Formula & Symmetry & Case & Functional & Result \\
\hline
alpha-quartz SiO2 & P3221 & N on O's site next to P on Si's site, charge +1, spin 1/2, about C1 symmetry, nucleus: O with 1 P at 1.53 Å and 1 Si at 1.67 Å, 2.52 Å from the atom with the most spin & PBEsol on HSE06 geometries & isotropic ¹⁷O hyperfine coupling a -13.2 MHz; axial ¹⁷O hyperfine coupling b (A∥ = a + 2b) -10.0 MHz; quadrupole coupling eQVzz/h of ¹⁷O -6.68 MHz; net spin on the atom (in its Voronoi cell) 0.056 electrons \\
baddeleyite-type HfO$_2$ & - & N–N defect pair (N$_{O}$–N$_{O}$), charge +1, spin 1/2, on the O site with 3 Hf at a mean 2.08 Å and the O site with 3 Hf at a mean 2.08 Å, about C1 symmetry, nucleus: O with 4 Hf at 2.15 to 2.26 Å, 5.03 Å from the atom with the most spin & HSE06 & isotropic ¹⁷O hyperfine coupling a -5.57 MHz; axial ¹⁷O hyperfine coupling b (A∥ = a + 2b) -1.14 MHz; quadrupole coupling eQVzz/h of ¹⁷O -0.84 MHz; field-gradient asymmetry η 0.16; net spin on the atom (in its Voronoi cell) 0.007 electrons; net s spin on the atom (in its PAW sphere) 0.001 electrons \\